Calculated properties

r²SCAN predicts that an O vacancy holding one H (charge 0; with one electron trapped on metals) in non-crystalline In-Ga oxide of metal composition In:Ga = 1:5 (remark: not checked against measurements; a learned potential made the glass; such forms are almost never the stable ones; some sites may ionize in a larger cell; some sites aren't minima in HSE06; some sites have a separate and much higher structure than the next lower charge's) has a standard deviation σ of the entire electron paramagnetic resonance spectrum due to indium, gallium and hydrogen hyperfine splittings, mean of 25 sites of 231.1 mT, a square root of the second central moment of the full In, Ga and H EPR hyperfine pattern, minimum over 25 sites of 73.3 mT, a largest overall EPR linewidth (standard deviation) from In, Ga and H hyperfine interactions across 25 sites of 663.5 mT and a 1σ scatter over 25 sites in the square root of the second central moment of the full ESR spectrum from In, Ga and H hyperfine splittings of 167.7 mT. r²SCAN molecular dynamics gives one impact of a neutral 25 eV Kr atom on initially clean buckled-dimer Si(100)-p(2×2) with 13.5 F atoms added per nm² (incident along the normal, on a line that passes 0.72 Å from F 1.0 Å above the top and 1.81 Å from Si 0.2 Å below the top, slab at 0 K, depths below the host's highest atom, negative above it) (remark: one trajectory, not a mean) a depth of the projectile at t = 1.3 fs of -4.28 Å, a depth of the projectile at t = 9.8 fs of -3.63 Å, a depth of the projectile at t = 18.5 fs of -2.98 Å, a depth of the projectile at t = 27.7 fs of -2.34 Å, a depth of the projectile at t = 29.8 fs of -2.21 Å and a depth of the projectile at t = 40.2 fs of -1.70 Å. r²SCAN ΔSCF on r²SCAN+rVV10 geometries predicts that a surface O atom (bonded to 2 Hf, and to O of the adsorbate; level with the adsorbate-free surface's top heavy atom) beside adsorbed atomic O on fluorine-terminated m-HfO2(001) with a bridging F density of 7.6 nm⁻² (coverage 0.95 per nm²) (remark: its lab check passed, but had no case like this; one of several forms of this termination; the surface is metastable, as it has a lower form; less sure, as electrons probably drifted into a level that the hole pulls down) has an O 1s core-level binding energy (CLBE, from the surface's pre-adsorption vacuum level, aligned to one measured peak) of 538.29 eV, an O 1s CLS relative to the substrate component of 1.85 eV and a final-state term of ΔEB(O 1s) relative to the substrate peak of 0.43 eV. RPBE//rev-vdW-DF2 gives the elementary step OC(O)CCO* + * → CC(O)O* + CO* on Ir(100) a reaction barrier measured from the adsorbed reactant of 0.48 eV. r²SCAN on HSE06 geometries predicts that N on P's site next to interstitial H in zinc-blende InP (F-43m) (charge 0, spin 1/2, about C3v symmetry, nucleus: H with 1 N at 1.03 Å, part of the defect, 2.32 Å from the atom with the most spin) has an A_iso(¹H) of -25.7 MHz, an electron–nuclear dipolar coupling A_dip of ¹H (A∥ = A_iso + 2A_dip) of 20.6 MHz and a local spin population from Voronoi analysis of 0.199 electrons. r²SCAN on HSE06 geometries predicts that Cu on Zn's site next to Sn on Zn's site in wurtzite ZnO (P63mc) (charge +2, spin 1/2, about C1 symmetry, nucleus: Cu with 4 O at 1.89 to 2.30 Å, part of the defect and with the most spin) (remark: not checked against measurements) has a copper-63 quadrupolar coupling constant of 74.6 MHz. optB88-vdW//rev-vdW-DF2 gives the reaction of adsorbed Al(C2H5)2 with adsorbed CuI to form adsorbed Al(C2H5)2I and an adsorbed copper atom on Al/Cu-terminated θ-CuAl2(101) (remark: this method puts whole depositions too far uphill; a bond is so stretched that an adsorbate may be little more than its pieces) an energy change of the surface reaction, each species adsorbed on its own of -0.21 eV. r²SCAN predicts that interstitial Zn at the P core of the 30° Shockley partial in AlP (F-43m) (Burgers vector 1/6⟨112⟩, line along ⟨110⟩, glide plane (111), core structure: glide set, with its core atoms paired along the line, one defect per 15.5 Å of line) (remark: not checked against measurements) has a charge transition level ε(+2/0) in the bulk, relative to the VBM of 1.44 eV. PBEsol ΔSCF on r²SCAN geometries gives an Al_{Sc}-F_{O} pair in cubic scandium oxide (Ia-3) (charge +1, on the Sc site with 6 O at 2.12 Å, atom: Sc with 5 O at 2.03 to 2.16 Å and 1 F at 2.27 Å, 2.3 Å from the defect) (remark: such values missed their lab check, which had only other elements) a Sc 2p BE shift referenced to the same crystallographic site in the pristine host of 0.43 eV and a Sc 2p binding energy minus its site-averaged value in the defect-free lattice of 0.40 eV. LAK on r²SCAN geometries gives an O atom (bonded to 2 In and 2 Zn; 2.36 Å from the defect) at interstitial H (charge -1; as a hydroxyl; nearest metals Zn at 2.3 Å, Zn at 2.4 Å, Ga at 2.6 Å, In at 2.6 Å and In at 3.0 Å) in amorphous InGaZnO_x (In/Ga/Zn molar ratio 1/3/2) (remark: such values missed their lab check; a learned potential made the glass; metals trap two of the electrons, and in HSE06 such forms are almost never as stable as charge +1) a ¹⁷O quadrupolar coupling constant C_Q of -1.65 MHz. r²SCAN+rVV10 gives the reaction Ge-Se + HCl → Ge-Cl + H-Se of one molecule with one Ge-Se bond in amorphous GeSe2 (at one 2.38 Å bond picked as typical, with the attacked Ge bonded to 4 Se, and the leaving Se to 2 Ge at an angle of 80° to the bond, with the molecule beside it, before it reacts) (remark: a learned potential made the glass) a Ge(attacked)–Se(leaving) distance of 2.38 Å, an interatomic distance from the attacked Ge center to the Cl of the reacting molecule of 3.97 Å, a distance between the Cl of the molecule and the transferred H of 1.30 Å and a distance between the leaving-group selenium and the transferring hydrogen of 5.39 Å. HSE06 on r²SCAN geometries predicts that Si-site Cu at the Si core of the 90° Lomer dislocation in cubic SiC (silicon carbide) (F-43m) (Burgers vector 1/2⟨110⟩, line along ⟨110⟩, glide plane (001), core structure: 5/7 ring, one defect per 12.3 Å of line) (remark: the same calculation in r2SCAN missed its lab check in Si; the crystal between the cell's cores is strongly sheared) has a segregation energy from the bulk (charge state 0) to the dislocation core (charge state -1), Fermi level at mid-gap, sign chosen so that positive means attraction of 1.24 eV, an Eb to the dislocation (q = +1, Eb > 0 attractive) of 1.78 eV, an Eb to the dislocation (q = 0, Eb > 0 attractive) of 1.11 eV, an Eb to the dislocation (q = -1, Eb > 0 attractive) of 1.51 eV and an Eb to the dislocation (q = -2, Eb > 0 attractive) of 1.48 eV.